Computed values

1. AlNbO4 (No. 65): DFT-LDA mean electron mass 0.84 m_e
2. Cs2CaI3Cl (No. 71): DFT-LDA mean electron mass 0.31 m_e